Computed values

Crystal & Case & Method & Remark & Slab excess energy over the equally strained bulk, divided by the combined area of both faces [J m-2] & Relative energy (unstrained monoclinic P21/c bulk taken as zero) [meV per cation] \\
\hline
freestanding (111) membrane of 5 cation layers taken from the rhombohedral R3 polymorph of HfO$_2$ & indexed on a 5.1 × 5.1 × 5.1 Å cell, at +1.5% biaxial strain, bare, faces named by its polarization as cut & one-shot HSE06 on r2SCAN+rVV10 orbitals and geometries & not checked against measurements; the film left that phase as it relaxed, and what it became depends on the search & 0.871 & 471.6 \\